DFT results

B3LYP-D4/C-PCM with no outer waters run on aqueous [Sc(SO4)(H2O)5]⁺, pentagonal bipyramidal, singlet, ligand bound by 2 sulfuryl O; ligand, in any protonation state: sulfate finished: bond length from Sc to the ligand's sulfuryl O = 2.146 Å, minimum Sc–O(H2O) bond distance = 2.166 angstrom, Sc–H2O bond length (max) = 2.223 angstrom